| Compound | Case | Method | Remark | ⟨ICOHP⟩ of H–O bonds, added H bound to 1 O [eV] | ⟨ICOBI⟩(H–O), added H, CN_O = 1 |
|---|---|---|---|---|---|
| hydroxylated bixbyite Y2O3(111) (3.1 bridging OH/nm²) after adsorption of 2.1 HCl/nm² | 1.94 nm² cell | r2SCAN+rVV10 | a rebuilt layer, which a real surface needn't reach; from a provisional projection | -9.36 | 0.82 |
| rutile GeO2(110) pre-fluorinated to 5.6 terminal and 5.6 bridging F per nm², with 3.7 HF per nm² subsequently adsorbed | 1.07 nm² cell | r2SCAN+rVV10 | a rebuilt layer, which a real surface needn't reach; from a provisional projection; sensitive to the slab's thickness | -9.08 | 0.72 |
| hydroxylated monoclinic ZrO2(001), with 7.5 bridging OH per nm², after adsorbing 3.7 HCl per nm² | 1.07 nm² cell | r2SCAN+rVV10 | from a provisional projection | -9.17 | 0.75 |
| initially bare monoclinic WO3(001), after adsorbing 1.8 HBr per nm² | 1.08 nm² cell | r2SCAN+rVV10 | from a provisional projection | -9.15 | 0.74 |